Computed values

[HSE06] InRbTe2 (I4/mcm): calculated energy band gap = 1.84 eV